1. (101) surface of α-cristobalite SiO₂ with 4.9 Q³ silanols/nm², band of the O-H stretch of weakly hydrogen-bonded OH bonded to Si (3 modes per cell) at the reacting site after the step O-MoCl4* + BEt3 → O-MoEtCl3* + BEt2Cl (earlier: MoCl5 binds at O-H and loses Cl as HCl), computational cell 1.6 nm² in area: rev-vdW-DF2 (remark: such values missed their lab check in r2SCAN+rVV10; the product may have lower forms) intensity-weighted harmonic frequency ΣI_iω_i/ΣI_i 3614 cm⁻¹
2. H-terminated Si(111) (apart from the reaction site), loss peak (mostly the Ge-H stretch of GeH bonded to three Si) in the infrared difference spectrum (after less before, reacting groups only, field normal to the surface, 20 cm-1 line width) of the step Cl* + H* → HCl(g) (at two neighbouring top atoms (Ge-Cl and Ge-H)), computational cell 1.2 nm² in area: r2SCAN+rVV10 (remark: the product may have lower forms) harmonic frequency 2078 cm⁻¹
3. β-Si3N4(0001) with 6.0 NH2 and 6.0 NH per nm², gain peak (mostly the symmetric N-H stretch of weakly hydrogen-bonded NH2 bonded to Si) in the infrared difference spectrum (after less before, reacting groups only, field normal to the surface, 20 cm-1 line width) of the step N-H* + SiPh(OMe)3 → N-SiPh(OMe)2* + MeOH, 1.5 nm² cell: r2SCAN+rVV10 (remark: such values missed their lab check in r2SCAN+rVV10; the product may have lower forms) harmonic frequency 3476 cm⁻¹